Calculated properties

| compound | symmetry | method | average volume per atom [A^3/atom] |
|---|---|---|---|
| SnGeO4 | P2_1/c, no. 14 | DFT-PBEsol | 10.8 |
| Sn3Pb4S6Se | Cm, no. 8 | DFT-r2SCAN | 26.5 |